{"formula": "Cr₈NbTa₃", "sg": "P3m1", "xc": "MACE-MPA-0 (machine-learned potential)", "transverse speed of sound in a polycrystal [km/s]": 2.696, "elastic Debye temperature [K]": 374.1}
{"formula": "Pd₂NiPt₂", "sg": "Cm", "xc": "EAM (force field)", "transverse speed of sound in a polycrystal [km/s]": 2.053, "elastic Debye temperature [K]": 286.3}
{"formula": "Ga₄AsP₃", "sg": "P4̄3m", "xc": "PBE", "transverse speed of sound in a polycrystal [km/s]": 3.353, "elastic Debye temperature [K]": 397.3}
{"formula": "InB2N3", "sg": "Cmc21", "xc": "PET-MAD-S 1.6 (machine-learned potential)", "transverse speed of sound in a polycrystal [km/s]": 5.505, "elastic Debye temperature [K]": 904.6}
{"formula": "ThSc3", "sg": "Pm-3m", "xc": "PET-MAD-S 1.6 (machine-learned potential)", "transverse speed of sound in a polycrystal [km/s]": 1.901, "elastic Debye temperature [K]": 212.5}
{"formula": "Al₄PAs₂Sb", "sg": "P3m1", "xc": "PBE", "transverse speed of sound in a polycrystal [km/s]": 3.228, "elastic Debye temperature [K]": 368.5}
{"formula": "GaAlSc₂O₆", "sg": "R3", "xc": "MACE-MPA-0+D3(BJ) (machine-learned potential)", "transverse speed of sound in a polycrystal [km/s]": 4.461, "elastic Debye temperature [K]": 681.0}
{"formula": "YBiSbO4Br", "sg": "I4/mmm", "xc": "MACE-MPA-0+D3(BJ) (machine-learned potential)", "transverse speed of sound in a polycrystal [km/s]": 2.506, "elastic Debye temperature [K]": 326.4}
{"formula": "NiCo₂Al₆", "sg": "P3̄1m", "xc": "PET-OMat-S (machine-learned potential)", "transverse speed of sound in a polycrystal [km/s]": 3.235, "elastic Debye temperature [K]": 450.7}
{"formula": "In₂SrBaO₅", "sg": "Cm", "xc": "SevenNet-0 (machine-learned potential)", "transverse speed of sound in a polycrystal [km/s]": 2.621, "elastic Debye temperature [K]": 339.8}
{"formula": "PbSnCa₄O₈", "sg": "P2/m", "xc": "r²SCAN+rVV10", "transverse speed of sound in a polycrystal [km/s]": 3.468, "elastic Debye temperature [K]": 486.0}
{"formula": "Zn₃Hg₃TeS₂Se₃", "sg": "P31m", "xc": "Stillinger-Weber (force field)", "transverse speed of sound in a polycrystal [km/s]": 1.979, "elastic Debye temperature [K]": 225.1}
{"formula": "Nb₂ZrTa₃N₃", "sg": "Cm", "xc": "MACE-MPA-0 (machine-learned potential)", "transverse speed of sound in a polycrystal [km/s]": 2.895, "elastic Debye temperature [K]": 401.3}
{"formula": "Lu₂Si₄TaNbO₁₆", "sg": "P4̄m2", "xc": "MACE-MPA-0 (machine-learned potential)", "transverse speed of sound in a polycrystal [km/s]": 3.900, "elastic Debye temperature [K]": 581.1}
{"formula": "Cd₃TeSSe", "sg": "Cm", "xc": "SevenNet-l3i5 (machine-learned potential)", "transverse speed of sound in a polycrystal [km/s]": 1.582, "elastic Debye temperature [K]": 169.6}
{"formula": "Na₅KSb₂", "sg": "P3m1", "xc": "PET-OMAD-S (machine-learned potential)", "transverse speed of sound in a polycrystal [km/s]": 2.033, "elastic Debye temperature [K]": 214.0}
{"formula": "B₄As₃N", "sg": "P4̄3m", "xc": "LDA", "transverse speed of sound in a polycrystal [km/s]": 5.479, "elastic Debye temperature [K]": 803.5}
{"formula": "AlInPSb", "sg": "Pm", "xc": "PBE", "transverse speed of sound in a polycrystal [km/s]": 2.556, "elastic Debye temperature [K]": 278.9}
{"formula": "Nb6CN2", "sg": "P312", "xc": "PET-MAD-S 1.6 (machine-learned potential)", "transverse speed of sound in a polycrystal [km/s]": 3.188, "elastic Debye temperature [K]": 444.8}
{"formula": "SnHf2SiO8", "sg": "Imm2", "xc": "SevenNet-l3i5 (machine-learned potential)", "transverse speed of sound in a polycrystal [km/s]": 3.497, "elastic Debye temperature [K]": 515.5}
{"formula": "Mg8Si3Ge", "sg": "Pm-3m", "xc": "WC", "transverse speed of sound in a polycrystal [km/s]": 4.608, "elastic Debye temperature [K]": 543.4}
{"formula": "Pt₃Pd", "sg": "Pm3̄m", "xc": "EAM (force field)", "transverse speed of sound in a polycrystal [km/s]": 1.824, "elastic Debye temperature [K]": 249.6}
{"formula": "Ga4SbAs2P", "sg": "P-42m", "xc": "GFN1-xTB (tight binding)", "transverse speed of sound in a polycrystal [km/s]": 2.450, "elastic Debye temperature [K]": 279.0}
{"formula": "Fe₄Te₇S", "sg": "R3", "xc": "PET-OMat-S (machine-learned potential)", "transverse speed of sound in a polycrystal [km/s]": 2.926, "elastic Debye temperature [K]": 356.6}